Calculated properties

The point defect Mg_Si in β-Si3N4 (No. 176) (charge state 0, 2 unpaired spins) was studied in DFT-r2SCAN, where its distance from Mg to N (the 2 nearest N) equals 1.92 Å, its distance from Mg to N (the 3rd nearest N) equals 1.95 Å and its distance from Mg to N (the 4th nearest N) equals 1.98 Å.